DFT results

antipolar orthorhombic (Pbca) Hf0.5Zr0.5O2 with Ca on 3.12% of the cation sites and compensating vacancies on 1.56% of the O sites (clamped to the polar phase's (111) plane at +3% biaxial strain, in its own lowest orientation, one quasi-random Zr16Hf15CaO63 cell) was studied in r2SCAN+rVV10, where its effective coordination number of Ca equals 6.2, its mean bond length of Ca equals 2.357 Å, its effective coordination number of Hf equals 6.6, its mean bond length of Hf equals 2.145 Å, its effective coordination number of Zr equals 6.6 and its mean bond length of Zr equals 2.164 Å.